Calculated properties

tetragonal LiI3O8 (P-4, no. 81) by SevenNet-0 (machine-learned potential) -> isotropic shear modulus μ (Hill approximation) 8.78 GPa, Young's modulus (Voigt–Reuss–Hill average) 22.81 GPa, elastic constant C11 29.16 GPa, elastic constant C12 17.85 GPa, elastic constant C13 11.00 GPa, elastic constant C33 31.83 GPa
ZrTiSi2 (Pmn21), (010) surface, 13.4 Å film by LDA -> vacuum work function 2.92 eV
Na2Se, (110)-oriented film, approximately 10 Å thick, with Ag on the outermost Na sites by r²SCAN -> calculated Eg (direct) 0.880 eV
tetragonal Sr2FeO3Cl (P4/nmm, no. 129), (1 0 0) slab, 5.8-Å-thick slab by MACE-MPA-0 (machine-learned potential) (remark: not the ground state) -> surface energy γ 0.82 J/m2